Calculated properties

Q: What does LDA give for a (0001)-oriented surface of intermetallic Mg3YCu3 (space group P63/m) (10.9 Å thick layer) (remark: doubtful: it includes the strain energy of another functional's geometry)?
A: The surface energy per unit area is 1.34 J m⁻².

Task: estimate the PBEsol result for a (010)-oriented surface of Sc4SbBi3 (space group P2/c) (8.3 Å thick layer).
Answer: calculated electronic band gap 0.00 eV

Q: What does PBEsol give for Sr2ZnP2 (strontium zinc phosphide) (space group Ibam)?
A: The average volume per atom is 24.3 Å^3/atom.

Task: estimate the PBEsol result for a (110)-oriented surface of intermetallic V8Ru (space group I4/mmm) (18.8 Å thick layer).
Answer: density of states N(E) averaged over approximately E_F ± 0.2 eV 1.241 states/eV per atom